| formula | system | functional | remark | shortest bond length Rh-Rh [Å] | longest bond length Rh-Rh [Å] | bond length Rh-C (to the adsorbate) [Å] |
|---|---|---|---|---|---|---|
| adsorbate-free Rh(111) | surface Rh atom (bonded to 9 Rh, and to C of the adsorbate; 0.1 Å above the adsorbate-free surface's top heavy atom) beside the adsorbed product of the step RuCp2 → Ru(C5H5)* + C5H5*, at a coverage of 1.01/nm² | r2SCAN+rVV10 | the product may have lower forms | 2.66 | 2.72 | 2.11 |